Simulation summary

1. Na3Ge3TaSi2O14 (101) (P1, No. 1): r2SCAN surface energy 0.88 J/m²
2. cobalt nickel zinc germanide (CoNi4Zn4Ge2) (Immm, No. 71): LDA magnetic moment 0.00 μB per atom